Calculated properties

Calculations on SnSi2CGe2 (space group P3m1) with GGA-PBE yield a formation energy per atom of 0.48 eV atom⁻¹.
With SevenNet-0 (machine-learned potential), we obtain for Mg2TiSiO6 (space group R-3, no. 148) (R-3 order with 100% unlike pairs) a formation energy per atom of -2.82 eV atom⁻¹.